HSE06 run on (100) PbCrO4B surface [Pnma], top layer O (out of 3 O), then B, 2 O (out of 3 O) and O, from the bulk band edges finished: ionization potential = 6.9 eV
HSE06 run on (310) AuK2Sb surface [Cmcm], top layer half a layer of K, then Sb, half a layer of K and 2 Au, from the bulk band edges finished: ionization potential = 2.4 eV
HSE06 run on (011) AsPO4 surface [Pnma], top layer As, then O, from the bulk band edges finished: ionization potential = 8.9 eV
HSE06 run on KSmS2 [R-3m], (10-14) surface, ending in S over KSm, from the bulk band edges (remark: 4f levels left out) finished: ionization potential = 5.5 eV
HSE06 run on (10-1) BaGeSiS4 surface [P2_1/m], top layer S, then Ba, from the bulk band edges finished: ionization potential = 5.4 eV
HSE06 run on (103) SnMgAg2Se4 surface [I-42m], top layer Se, then Sn, from the bulk band edges finished: ionization potential = 6.0 eV
r2SCAN run on Cs2CrO4 [Pnma], (100) surface, ending in Cs over O, from the bulk band edges finished: ionization potential = 5.7 eV
HSE06 run on BaCoOS [Cmcm], (100) surface, ending in BaCoOS over BaCoOS, from the bulk band edges finished: ionization potential = 4.9 eV
HSE06 run on (001) GaIn7O12 surface [C2/c], top layer In, then In2O6, from the bulk band edges finished: ionization potential = 6.8 eV
r2SCAN run on (101) Co3Rb2S4 surface [Ibam], top layer S, then S, from the bulk band edges finished: ionization potential = 4.5 eV
r2SCAN run on Ag4P2S7 [C2/c], (110) surface, ending in S over Ag and 2 S, from the bulk band edges finished: ionization potential = 6.0 eV
HSE06 run on (001) NiBa2F6 surface [I4/mmm], top layer half a layer of Ba, then F, from the bulk band edges finished: ionization potential = 6.5 eV
r2SCAN+rVV10 run on (011) BaTeSe3 surface [Pnma], top layer Se, then Ba, from the bulk band edges finished: ionization potential = 4.9 eV
HSE06 run on (100) GaNa3S3 surface [P2_1/c], top layer S, then Na, from the bulk band edges finished: ionization potential = 5.9 eV
HSE06 run on RbLaF4 [Pnma], (101) surface, ending in Rb over F and F, from the bulk band edges finished: ionization potential = 8.4 eV
HSE06 run on (0001) La2Si3O9 surface [P6_3/m], top layer La, then 3 O, from the bulk band edges finished: ionization potential = 3.6 eV
r2SCAN+rVV10 run on (011) SnSCNF surface [Pnma], top layer S, then C, from the bulk band edges finished: ionization potential = 6.0 eV
r2SCAN run on (001) AgNiS2O8 surface [P-1], top layer half a layer of Ag, then O, from the bulk band edges finished: ionization potential = 6.4 eV
r2SCAN run on (0001) SrHf4As6O24 surface [R-3], top layer Hf, then 3 O, from the bulk band edges finished: ionization potential = 8.0 eV
r2SCAN+rVV10 run on (001) CdMg3Te4 surface [P-4m2], top layer half a layer of Cd, then Te, from the bulk band edges finished: ionization potential = 5.8 eV
HSE06 run on (021) MnF5 surface [P2_1], top layer F, then half a layer of F, F, F (out of MnF), half a layer of F, Mn, half a layer of F, F, MnF3 (out of MnF4) and F, from the bulk band edges (remark: The electron affinity lies outside the usual range, so it may be wrong) finished: ionization potential = 11.4 eV
r2SCAN run on (001) Zn2Si2AsP3 surface [C2], top layer half a layer of As, then Zn, from the bulk band edges finished: ionization potential = 5.0 eV
r2SCAN run on Ca6GeO8 [Fm-3m], (100) surface, ending in Ca2GeO4 over O, from the bulk band edges finished: ionization potential = 5.0 eV
HSE06 run on (0001) P2TeS6 surface [R3], top layer 3 S, then P, from the bulk band edges finished: ionization potential = 6.4 eV